Simulation summary

crystal & case & method & remark & photon energy of vertical emission on hole capture at charge -2, if radiative [eV] & vertical excitation energy from the VBM to the defect level, initial charge state -1 [eV] \\
\hline
β-Ga$_{2}$O$_{3}$ & H$_\text{i}$–V$_\text{Ga}$ pair, Ga site type: 4 × O at mean 1.84 Å, spin polarization 1 μB at q = -1 and 0 μB at q = -2, metastable minimum used for q = -1 & HSE06 & the host also self-traps holes; such energies were too low in their lab check & 0.44 & 2.88 \\